Calculated properties

According to r²SCAN+rVV10//rev-vdW-DF2, the surface reaction HCHO* → CH₂* + O* over Mo(110) in the presence of 2.3 adsorbed acac groups per nm² (1.75 nm² cell, acac: acetylacetonate) (remark: the same calculation in rev-vdW-DF2 missed its lab check on clean surfaces' barriers; the layer rearranges into a lower form than its reference; the layer has a lower arrangement that the search missed) has an activation energy of the reverse reaction from the separately adsorbed products of 2.33 eV.